vdW-DF-C09 run on PF4 in P1, on the lattice of AsF4 finished: computed energy gap = 5.42 eV
LDA run on Ba₂Mg₄GaSn₃ in #115 finished: computed energy gap = 0.00 eV